First-principles data

| formula | symmetry | case | method | remark | surface energy [J/m2] | expt. |
|---|---|---|---|---|---|---|
| antiperovskite Sr<sub>3</sub>GeO | Pnma | (001) surface, 3.5 Å thick | r2SCAN | - | 0.71 | - |
| Co<sub>2</sub>Si<sub>3</sub> | P-3m1 | (0001) surface, 18.5 Å thick | PBEsol | - | 1.72 | - |
| LuTaO<sub>4</sub> | C2/m | (110) surface, 11.3 Å thick | MACE-MPA-0 (machine-learned potential) | - | 0.72 | - |
| Co | P6/mmm | (11-20) surface, 9.7 Å thick | r2SCAN | doubtful: it includes the strain energy of another functional's geometry | 2.28 | Co (Fm-3m): mean surface energy 2.282 J/m² (high temperature, near melting point) |
| Y2Cu2Ga | Cmmm | (100) surface, 8.1 Å film | SevenNet-l3i5 (machine-learned potential) | - | 0.95 | - |
| Sr<sub>2</sub>PtIn<sub>6</sub> | P-3m1 | (10-10) surface, 11.2 Å thick | HISS+SOC | doubtful: it includes the strain energy of another functional's geometry | 0.50 | - |
| UPt | Cmcm | (001) surface, 4.0 Å thick | LDA | - | 1.87 | - |
| NiCu<sub>4</sub> | I4/mmm | (101) surface, 5.0 Å thick | HISS | doubtful: it includes the strain energy of another functional's geometry | 1.70 | - |
| NbRu<sub>2</sub>Fe | P4/mmm | (110) surface, 8.8 Å thick | PBEsol | - | 2.49 | - |
| MgPb3S4 | R-3m | (11-20) surface, 4.0 Å film | LDA | doubtful: it includes the strain energy of another functional's geometry | 0.36 | - |
| IrCoGe<sub>2</sub> | P4/mmm | (110) surface, 4.1 Å thick | r2SCAN | doubtful: it includes the strain energy of another functional's geometry | 0.72 | - |
| IrBiSb | P2<sub>1</sub>/c | (100) surface, 12.2 Å thick | r2SCAN+SOC | doubtful: it includes the strain energy of another functional's geometry | 0.82 | - |
| CsAlH<sub>2</sub> | Cmcm | (100) surface, 11.9 Å thick | PBEsol | - | 0.32 | - |
| Ir<sub>2</sub>Rh | P-3m1 | (0001) surface, 19.8 Å thick | HSE06 | doubtful: it includes the strain energy of another functional's geometry | 2.67 | - |
| α-PbO2-type SnO<sub>2</sub> | - | (110) surface, 7.3 Å thick | BEEF-vdW | doubtful: it includes the strain energy of another functional's geometry | 1.32 | - |
| NaCd<sub>4</sub>As<sub>3</sub> | R-3m | (11-20) surface, 8.9 Å thick | SOGGA | doubtful: it includes the strain energy of another functional's geometry | 0.51 | - |
| NbW<sub>5</sub>Mo<sub>4</sub> | P4/mmm | (101) surface, 12.4 Å thick | r2SCAN | - | 3.77 | - |
| SrMg<sub>2</sub>AuGa | I4mm | (100) surface, 8.9 Å thick | PBEsol | - | 0.88 | - |
| Ni3Cu | C2/m | (010) surface, 4.9 Å film | MEAM (force field) | - | 1.82 | - |
| Sc4Pt3Ga | R-3m | (11-20) surface, 9.3 Å film | HSE06 | doubtful: it includes the strain energy of another functional's geometry | 1.24 | - |
| Ir<sub>3</sub>Rh<sub>5</sub> | P4/mmm | (110) surface, 9.5 Å thick | optB88-vdW | doubtful: it includes the strain energy of another functional's geometry | 2.88 | - |
| CaAuIn<sub>2</sub> | Cmcm | (010) surface, 10.8 Å thick | HSE06 | doubtful: it includes the strain energy of another functional's geometry | 0.68 | - |
| Ir<sub>3</sub>Rh | P6<sub>3</sub>/mmc | (0001) surface, 4.4 Å thick | r2SCAN | - | 2.33 | - |
| khatyrkite (Al<sub>2</sub>Cu) | - | (101) surface, 9.4 Å thick | PBEsol | - | 1.32 | - |